Simulation summary

Compound, Symmetry, System, Theory, "Closest zirconium–phosphorus distance, charge state +1 [Å]", Zr dopant offset from the lattice site at q = +1 [Å], "Closest zirconium–phosphorus distance, charge state 0 [Å]", Zr dopant offset from the lattice site at q = 0 [Å], "Closest zirconium–phosphorus distance, charge state -1 [Å]", Zr dopant offset from the lattice site at q = -1 [Å]
ordered Ga0.75Al0.25P, #215, "substitutional zirconium impurity at the gallium site, atomically ordered alloy", DD-RSH-CAM, 2.50, 0.03, 2.52, 0.02, 2.52, 0.02